Relaxed structures from a DFT study of the reaction SiH4* + F* → SiH3* + HF* on Si-terminated NbSi2(10-12) precovered with 16.3 F per nm²

They can include metastable forms and reference structures, such as a clean host or a free molecule. Learned potentials proposed many of the starting structures, and made any amorphous part.

A slab (F25Nb27Si60), relaxed in rev-vdW-DF2 with the first 45 atoms held:
112
Lattice="14.3393 0 0 -4.658 10.7008 0 0 0 27.5" pbc="T T F"
Si 10.837 1.617 6
Si 6.56 2.243 6.037
Si -0.275 5.184 6
Si 9.787 5.81 6.037
Si 2.952 8.751 6
Si -1.325 9.377 6.037
Si 13.782 0.504 6.487
Si 2.67 4.071 6.487
Si 5.897 7.638 6.487
Nb 8.364 0.541 6.881
Si 4.105 1.081 6.863
Nb 11.592 4.108 6.881
Si 7.332 4.648 6.863
Nb 0.479 7.674 6.881
Si 10.559 8.215 6.863
Nb 0.284 2.986 7.313
Nb 3.511 6.553 7.313
Nb 6.738 10.12 7.313
Nb 1.702 0.082 7.744
Nb 4.929 3.648 7.744
Nb 8.156 7.215 7.744
Si 9.119 3.031 7.763
Si -1.993 6.598 7.763
Si 1.234 10.165 7.763
Si 12.238 1.901 8.138
Si 1.126 5.468 8.138
Si 4.353 9.035 8.138
Si 6.803 2.023 8.588
Si 2.526 2.649 8.626
Si 10.03 5.59 8.588
Si 5.753 6.216 8.626
Si -1.082 9.157 8.588
Si 8.981 9.783 8.626
Si 9.748 0.911 9.076
Si -1.364 4.478 9.076
Si 1.863 8.045 9.076
Nb 4.331 0.947 9.47
Si 0.071 1.487 9.451
Nb 7.558 4.514 9.47
Si 3.298 5.054 9.451
Nb 10.785 8.081 9.47
Si 6.525 8.621 9.451
Nb 10.589 3.393 9.901
Nb -0.523 6.96 9.901
Nb 2.704 10.526 9.901
Nb 11.977 0.502 10.25
Nb 0.855 4.053 10.265
Si 5.13 3.424 10.402
Si 8.308 6.99 10.358
Nb 4.102 7.616 10.397
Si -2.76 10.55 10.406
Si 11.424 5.891 10.748
Si 8.246 2.29 10.778
Si 0.317 9.427 10.768
Si 1.682 6.514 11.025
Si 9.218 9.585 11.146
Si 2.77 2.41 11.211
Si 12.826 3.037 11.193
Si 5.982 5.983 11.248
Si 4.951 10.192 11.222
Si 9.009 4.948 11.649
Si 5.766 1.323 11.682
Si -2.13 8.478 11.667
Nb 0.262 1.339 12.018
Nb 3.466 4.9 12.047
Nb 6.796 8.54 12.003
Si 10.426 1.871 12.112
Si -0.76 5.404 12.084
Si 2.414 9.234 12.12
Nb 9.882 7.42 12.409
Nb 3.466 0.201 12.497
Nb 6.757 3.789 12.507
Si 12.378 0.117 12.77
Si 1.297 3.558 12.782
Nb 8.025 0.821 12.935
Nb 11.196 4.403 12.881
Nb 0.15 7.912 12.854
Si 2.971 7.193 13.082
F 7.795 7.319 13.558
Si 1.188 5.678 13.792
F 5.506 8.5 13.816
Si 13.036 2.635 13.857
F 3.871 1.961 14.099
F 9.861 9.023 14.117
Si -3.981 10.656 14.126
Si 7.173 5.745 14.196
Si 4.984 3.234 14.332
F 3.845 4.456 14.329
F -2.365 10.282 14.419
Si -2.909 6.825 14.531
Si 4.795 9.898 14.498
Si 8.264 3.237 14.619
F 9.855 3.803 14.591
F 3.4 7.36 14.634
F -1.363 7.503 14.559
Si 0.417 10.271 14.589
F 6.52 0.4 14.69
F 8.746 1.656 14.917
F 11.916 5.27 14.901
F 0.921 8.724 14.929
F 12.131 1.844 14.95
F -0.421 3.472 14.951
F 5.957 6.28 15.08
F 8.414 5.832 15.24
F 6.138 10.45 15.18
F 1.235 5.557 15.39
F 0.219 0.351 15.601
F 3.971 9.474 15.798
F 5.201 3.012 15.894
F 10.909 7.329 15.947
F -0.221 10.677 15.99
F 7.831 3.52 16.129
